Calculated properties

| Formula | Space group | Theory | Result |
|---|---|---|---|
| Rh<sub>2</sub>SnTe<sub>2</sub> | P6<sub>3</sub>/mmc, #194 | r2SCAN+rVV10 | average volume per atom 22.0 Å³ per atom |
| Os<sub>4</sub>Pt | P6<sub>3</sub>/mmc, #194 | r2SCAN | density 22.25 g/cm3; energy above the convex hull of competing phases 61 meV atom⁻¹; E<sub>coh</sub> per atom 7.57 eV per atom; density of states at the Fermi level 0.72 per eV per atom |
| SnIF | P4/nmm, #129 | HSE06 | computed bandgap energy 2.22 eV |
| K<sub>2</sub>Pb<sub>2</sub>S<sub>3</sub> | C2/c, #15 | r2SCAN+rVV10 | magnetic moment 0.00 μB/atom |